Calculated properties

We ran TASK on r²SCAN+rVV10 geometries on tetragonal-phase (P4mm) PbTiO$_{3}$(001) with RuO$_{2}$-terminated SrRuO$_{3}$(001) top and bottom contacts shorted together (17 cation planes with PbO outermost, ε$_{biaxial}$ = -2%, SrRuO$_{3}$ (Pm-3m perovskite) strained to the film's in-plane cell, sharp-interface monodomain model) (remark: the same calculation in r2SCAN+rVV10 missed its lab check; sensitive to spin; carriers spilled into the film in r2SCAN+rVV10, so barriers and fields reflect a pinned band edge, not the interface; includes any change in the interface's bonding) and found that its change in the interfacial barrier E$_{C}$ − E$_{F}$ on ferroelectric switching (P away from minus toward the electrode) is 2.14 eV.

We ran PBE0-D3(BJ) on the gas-phase reaction SiCl2(thf) → SiCl2 + THF (thf: tetrahydrofuran) (remark: not checked against measurements) and found that its bond dissociation enthalpy at 298 K is 78.9 kJ/mol and its molar reaction entropy Δ_rS_m at 298 K and 1 bar is 167 J/(mol K).

We ran r²SCAN+rVV10 on the surface of polar Pca21 HfO$_{2}$ cut parallel to the (100) plane (polar axis c, with water at a chemical potential of -1.5 eV from a free molecule's energy at 0 K, lowest termination found) (remark: this method missed its lab check) and found that its surface energy is 1.55 J/m².

When the reaction Ru(EtCp)* + H2 → RuH(EtCp)* + H* (with that H on an atom that held the fragment) on methylated amorphous SiO2 (a model of SiOCH), with 2.8 Si-CH3 and 1.4 OH per nm², carrying the product of O-H* + Ru(EtCp)(dmpd) → O-Ru(EtCp)* + Hdmpd (supercell area 1.45 nm², p$_{gas}$ = 10 Pa) is calculated with transition-state theory on r²SCAN+rVV10 (remark: not checked against measurements; one patch of a glass that a learned potential made; the precursor's own reaction is doubtful; the slab may have a lower form), the Arrhenius activation energy at 250 °C, relative to the adsorbed state is 0.91 eV, the log10 of the prefactor of the reaction from the adsorbed state in s⁻¹ at 250 °C is 13.1, the log k (base 10, k in s⁻¹) for the surface reaction from the adsorbed state at 250 °C is 4.4 and the log10 of the forward rate per site in s⁻¹ at 250 °C, ignoring the reverse reaction is -1.9.

When the bimolecular surface reaction of Al(CH$_{3}$)$_{3}$Cl and MoO$_{2}$Cl adsorbates to Al(CH$_{3}$)$_{2}$Cl and MoO$_{2}$(CH$_{3}$)Cl adsorbates on the (111) face of molybdenum is calculated with r²SCAN+rVV10//rev-vdW-DF2 (remark: this method puts whole depositions too far uphill), the Δ$_{r}$E for separately adsorbed species is -1.35 eV.

When O at an interstitial site in a-InGaZnO$_{4}$ (at a site where it rests at charge 0 as a peroxide ion, with O bonded to Ga at 1.95 Å, In at 2.29 Å, and O bonded to Ga at 1.90 Å, Zn at 1.97 Å, Fermi level at the conduction band minimum, against ½O2) is calculated with HSE06 hybrid DFT (remark: a learned potential made the glass; not checked against measurements, and a related check on crystals missed; one site in one model), the ΔE$_{f}$ (charge 0) is 0.92 eV and the ΔE$_{f}$ (charge -2) is -0.75 eV.

When the gas-phase dissociation Rh(OMe)2 → Rh(OMe) + OCH3 is calculated with PBE0-D3(BJ)//ωB97X-D3(BJ) (remark: not checked against measurements), the ΔE$_{diss}$(0 K) is 2.98 eV.

When a Si atom (bonded to 3 O at 1.61 to 1.64 Å and 1 Si at 2.31 Å; 1.5 Å from the defect's centre; 2.1 Å into the amorphous SiO2 from the interface) at an O vacancy (charge 0; 2.5 Å into the amorphous SiO2 from the interface) in a stack of SiO$_{2}$ layer on the (110) surface of silicon is calculated with HSE06 hybrid DFT (remark: one small model of the interface), the IAO partial charge on Si in the ground state is 1.38 e.

When an O atom (bonded to 3 Ga; 3.16 Å from the defect) at interstitial H (charge -1; as H on metal; nearest metals Ga at 1.7 Å, Ga at 2.0 Å, Ga at 2.5 Å, Zn at 2.9 Å and Ga at 3.1 Å) in amorphous gallium zinc oxide with an atomic Ga:Zn ratio of 5:1 is calculated with r2SCAN meta-GGA (remark: not checked against measurements; a learned potential made the glass; usually not the lowest form at this charge; without the cell's charged background, about 0.2 eV higher per unit of positive charge; with the core hole its sign may differ), the initial-state contribution to the O 1s binding energy shift from the average over O atoms in the defect-free film is 0.04 eV and the initial-state oxygen 1s core-electron binding energy minus that of the same atom without the defect is -0.09 eV.

When the reaction cyclo[CH$_{2}$CH$_{2}$CH$_{2}$CHCH]* → cyclo[CH$_{2}$CH$_{2}$CHCHCH]* + H* on Si-terminated NbSi$_{2}$(10$\bar{1}$2) is calculated with RPBE//rev-vdW-DF2 (remark: the barrier may be too low, as DFT didn't follow the whole path), the activation barrier relative to the adsorbed reactant is 0.95 eV and the apparent activation barrier, referenced to the gas-phase reactant is 0.90 eV.

When the jump of one host Al atom into a neighboring Al vacancy in ZrAl [Cmcm] (4.28 Å jump with fractional vector 1, -0.14, 0.5) is calculated with GGA-PBEsol (remark: not checked against measurements; not relaxed in its magnetic state; may depend on the cell's size; another atom leaves its site on the way), the migration barrier is 4.57 eV.

We ran HSE06 + Boltzmann transport with a constant mean free path on B82-Zr$_{2}$Al [P6$_{3}$/mmc] (relaxed using the r2SCAN functional) (remark: the same calculation in r2SCAN missed its lab check) and found that its apparent carrier density 1/(e·abs(⟨R$_{H}$⟩)) at 295 K is 4.27 ×10²² cm⁻³ and its Hall mobility at 295 K normalized to a 1 nm mean free path is 1.10 cm²/Vs.